First-principles data

At the r2SCAN on r2SCAN+rVV10 geometries level, a surface Ir atom (bonded to 9 Ir, and to Si of the adsorbate; 0.1 Å above the adsorbate-free surface's top heavy atom; one of 3 alike) beside reacted SiCl2 (split into ClSi (on Ir) and Cl (on Ir)) on adsorbate-free Ir(111) (coverage 0.98 per nm²) (remark: other products may be lower) shows a net Bader charge of the iridium atom in the ground state of -0.43 e, a Bader charge on core-ionised Ir, counting the hole's positive charge of -0.54 e and a spread of initial-state Ir 4f7/2 binding-energy shifts over like sites (maximum minus minimum) of 0.08 eV.